Simulation summary

We ran PBE0-D3(BJ) on the gas-phase reaction TiCp2Me2 + NH3 → TiCpMe2(NH2) + CpH (remark: not checked against measurements; the barrier from the reactants' complex may be much higher) and found that its HTS − ΣH(separated reactants) at 298 K, one step is 125.1 kJ mol⁻¹ and its entropy change from separated reactants to the transition state of one step (298 K, 1 bar) is -134 J/(mol K).

When the gas-phase reaction SiPh(OMe)3 + HF → SiPhF(OMe)2 + MeOH is calculated with PBE0-D3(BJ) (remark: not checked against measurements; the barrier from the reactants' complex may be much higher), the HTS − ΣH(separated reactants) at 298 K, one step is 46.7 kJ mol⁻¹ and the entropy change from separated reactants to the transition state of one step (298 K, 1 bar) is -167 J/(mol K).

We ran PBE0-D3(BJ) on the gas-phase reaction Y(OiPr)3 → Y(OH)(OiPr)2 + propene (remark: not checked against measurements) and found that its one-step enthalpic barrier at 298 K is 271.4 kJ mol⁻¹ and its entropy of activation at 298 K and 1 bar (one step) is -4 J/(mol K).

We ran r2SCAN-D4//ωB97X-D3(BJ) on the vapor-phase oxidative addition (OA) step RhCl(CO) + SiH4 → RhH(SiH3)Cl(CO) (remark: the same calculation in ωB97M-V missed its lab check on activation energies) and found that its 298 K activation enthalpy for the triplet channel measured from the separated-reactant asymptote is 8.0 kJ mol⁻¹.

When the gas-phase reaction InEt3 + H2O → InEt2(OH) + C2H6 is calculated with ωB97M-V//PBE0-D3(BJ) (remark: not checked against measurements; the barrier from the reactants' complex may be much higher), the HTS − ΣH(separated reactants) at 298 K, one step is 33.5 kJ mol⁻¹, the single-step activation free energy from separated reactants at 298 K and 1 bar is 79 kJ mol⁻¹, the single-step activation free energy from separated reactants at 500 K and 1 bar is 110 kJ mol⁻¹ and the single-step activation free energy from separated reactants at 700 K and 1 bar is 141 kJ mol⁻¹.

When the gas-phase reaction ZnEt2 + HF → ZnEtF + C2H6 is calculated with PBE0-D3(BJ) (remark: not checked against measurements; the barrier from the reactants' complex may be much higher), the HTS − ΣH(separated reactants) at 298 K, one step is 23.4 kJ mol⁻¹ and the entropy change from separated reactants to the transition state of one step (298 K, 1 bar) is -136 J/(mol K).

We ran ωB97M-V//PBE0-D3(BJ) on the gas-phase reaction SiH2Br2 + NH3 → SiHBr2(NH2) + H2 (remark: not checked against measurements; the barrier from the reactants' complex may be much higher) and found that its HTS − ΣH(separated reactants) at 298 K, one step is 144.4 kJ mol⁻¹, its single-step activation free energy from separated reactants at 298 K and 1 bar is 187 kJ mol⁻¹, its single-step activation free energy from separated reactants at 500 K and 1 bar is 216 kJ mol⁻¹ and its single-step activation free energy from separated reactants at 700 K and 1 bar is 245 kJ mol⁻¹.

When the gas-phase reaction PH2(hmds) → PH + SiMe3(NHSiMe3) (hmds: bis(trimethylsilyl)amido) is calculated with ωB97M-V//PBE0-D3(BJ) (remark: not checked against measurements; the products need a change of spin), the one-step enthalpic barrier at 298 K is 228.2 kJ mol⁻¹, the single-step barrier height in Gibbs free energy at 298 K and 1 bar is 227 kJ mol⁻¹, the single-step barrier height in Gibbs free energy at 500 K and 1 bar is 226 kJ mol⁻¹ and the single-step barrier height in Gibbs free energy at 700 K and 1 bar is 226 kJ mol⁻¹.

When the gas-phase protolysis Rh(EtCp)(CO)2 + HI → RhI(CO)2 + EtCpH (EtCpH: 1-ethylcyclopentadiene) is calculated with r2SCAN-D4//ωB97X-D3(BJ) (remark: the same calculation in ωB97M-V missed its lab check on activation energies; the saddle lies below the separated products), the Δ‡H at 298 K (singlet PES, referenced to separated reactants) is 51.7 kJ mol⁻¹.

When the homogeneous gas-phase protolytic reaction between RhCl3 and HI producing RhCl2I and HCl is calculated with PW6B95-D3(BJ)//ωB97X-D3(BJ) (remark: the same calculation in ωB97M-V missed its lab check on activation energies; a ground state's spin is unsure), the Δ‡H at 298 K (singlet PES, referenced to separated reactants) is -46.6 kJ mol⁻¹.

When the gas-phase reaction In(NEt2)3 → InH(NEt2)2 + EtN=CHMe is calculated with ωB97M(2)//PBE0-D3(BJ) (remark: not checked against measurements), the one-step enthalpic barrier at 298 K is 146.3 kJ mol⁻¹.

When the gas-phase reaction MoO(OtBu)4 → MoO(OH)(OtBu)3 + Me2C=CH2 is calculated with ωB97M-V//PBE0-D3(BJ) (remark: not checked against measurements), the one-step enthalpic barrier at 298 K is 184.2 kJ mol⁻¹, the single-step barrier height in Gibbs free energy at 298 K and 1 bar is 180 kJ mol⁻¹, the single-step barrier height in Gibbs free energy at 500 K and 1 bar is 178 kJ mol⁻¹ and the single-step barrier height in Gibbs free energy at 700 K and 1 bar is 176 kJ mol⁻¹.

We ran PBE0-D3(BJ)//ωB97X-D3(BJ) on the gas-phase ligand exchange Rh(CH2CHCH2)3 + Si2H6 → RhH(CH2CHCH2)2 + CH2CHCH2SiH2SiH3 (remark: not checked against measurements; part of the path wasn't followed, so the barrier may be higher) and found that its Δ‡H at 298 K (singlet PES, referenced to separated reactants) is 90.3 kJ mol⁻¹.

When the gas-phase protolysis TiCl4 + CH3OH → Ti(CH3O)Cl3 + HCl is calculated with r2SCAN-D4//ωB97X-D3(BJ) (remark: the same calculation in ωB97M-V missed its lab check on activation energies), the Δ‡H at 298 K (singlet PES, referenced to separated reactants) is 7.6 kJ mol⁻¹.

We ran CCSD(T)//PBE0-D3(BJ) on the gas-phase reaction HfCp(NMe2)3 + H2O → Hf(NMe2)3(OH) + CpH (remark: not checked against measurements; the barrier from the reactants' complex may be much higher) and found that its HTS − ΣH(separated reactants) at 298 K, one step is 73.1 kJ mol⁻¹.

We ran ωB97M-V//ωB97X-D3(BJ) on the gas-phase reaction RuO4 + SiH(OSiH3)3 → RuO2(OSi(OSiH3)3)(OH) (second reactant: a molecular model of a hydride; surface modeled: silica) (remark: not checked against measurements) and found that its Δ‡H at 298 K (singlet PES, referenced to separated reactants) is 32.0 kJ mol⁻¹.

When the gas-phase reaction SeHCl → Se + HCl is calculated with ωB97M-V (remark: not checked against measurements; the products need a change of spin), the one-step enthalpic barrier at 298 K is 194.7 kJ mol⁻¹, the single-step barrier height in Gibbs free energy at 298 K and 1 bar is 194 kJ mol⁻¹, the single-step barrier height in Gibbs free energy at 500 K and 1 bar is 194 kJ mol⁻¹, the single-step barrier height in Gibbs free energy at 700 K and 1 bar is 194 kJ mol⁻¹ and the entropy of activation at 298 K and 1 bar (one step) is 2 J/(mol K).

We ran r2SCAN-D4//ωB97X-D3(BJ) on the gas-phase protolysis WH2Cp2 + HCOOH → WH2(HCOO)Cp + CpH (remark: the same calculation in ωB97M-V missed its lab check on activation energies; the saddle lies below the separated products) and found that its Δ‡H at 298 K (singlet PES, referenced to separated reactants) is 114.0 kJ mol⁻¹.

We ran ωB97M-V//ωB97X-D3(BJ) on the gas-phase ligand-exchange pathway from Ni(tmeda)Cl2 + SiH2Cl2 to NiH(tmeda)Cl + SiHCl3 (tmeda: tetramethylethylenediamine) (remark: not checked against measurements; the saddle lies below the separated products) and found that its 298 K activation enthalpy for the triplet channel measured from the separated-reactant asymptote is 36.5 kJ mol⁻¹.

When the gas-phase reaction Zn(C2H5)Br → ZnHBr + C2H4 is calculated with ωB97M(2)//PBE0-D3(BJ) (remark: the same calculation in ωB97M-V missed its lab check on main-group barriers), the enthalpy barrier at 298 K for one step is 215.7 kJ mol⁻¹.

We ran PBE0-D3(BJ) on the gas-phase reaction WBr5 + SiH4 → WHBr4 + SiH3Br (remark: not checked against measurements; spin-orbit coupling is treated only roughly) and found that its HTS − ΣH(separated reactants) at 298 K, one step is 47.5 kJ mol⁻¹ and its entropy change from separated reactants to the transition state of one step (298 K, 1 bar) is -142 J/(mol K).

We ran PW6B95-D3(BJ)//ωB97X-D3(BJ) on the gas-phase reaction Si(CH3)2(N(CH3)2)2 + cyclo[OSiH2OSiH2OSiH2] → Si(CH3)2(N(CH3)2)(OSiH2OSiH2OSiH2N(CH3)2) (second reactant: a molecular model of a siloxane ring of three Si; surface modeled: silica) (remark: not checked against measurements) and found that its Δ‡H at 298 K (singlet PES, referenced to separated reactants) is 44.1 kJ mol⁻¹.

When the gas-phase reaction SeH(NEtMe) → SeH(NHMe) + C2H4 is calculated with CCSD(T)//PBE0-D3(BJ) (remark: not checked against measurements), the one-step enthalpic barrier at 298 K is 267.7 kJ mol⁻¹.

When the gas-phase reaction InMe2(OiPr) → InMe2(OH) + propene is calculated with CCSD(T)//PBE0-D3(BJ) (remark: not checked against measurements), the one-step enthalpic barrier at 298 K is 253.3 kJ mol⁻¹.